Simulation summary

compound	space group	system	functional	remark	result
near-interface Zn vacancy with 2 added H in an amorphous HfO2/amorphous InGaZn4O7 stack	-	2.2 Å into the amorphous InGaZn4O7 from interface 1	DFT (r2SCAN)	one site in one model; the glass itself may hold the carrier; the passivant doesn't stay bonded at the defect; the defect moves or rebonds away from this site; includes a wider rearrangement of the stack; the same calculation in HSE06 missed its lab check	thermodynamic transition level ε(+3/0) relative to the valence band maximum of amorphous InGaZn4O7 0.49 eV
elementary step CHC* → C2* + H* on Si-terminated MoSi2(10-11) (hexagonal phase)	-	-	r2SCAN+rVV10//rev-vdW-DF2	not checked against measurements	surface reaction energy ΔE, each adsorbate in its own cell 1.03 eV
gas-phase dissociative ionization e⁻ + Fe(acac) → Fe + acac⁺ (rearranged) + 2 e⁻	-	acac: acetylacetonato	ωB97M-V//ωB97X-D3(BJ)	not checked against measurements; a ground state's spin is unsure	0 K thermochemical threshold energy 11.50 eV
molybdenite (MoS2)	P6_3/mmc, No. 194	bismuth-for-sulfur substitution (BiS)	hybrid DFT (HSE06)	-	minimum Bi–Mo interatomic distance in charge state 0 2.81 Å; Δr(Bi) from the lattice site, q = 0 0.50 Å; minimum Bi–Mo interatomic distance in charge state -1 2.77 Å; Δr(Bi) from the lattice site, q = -1 0.40 Å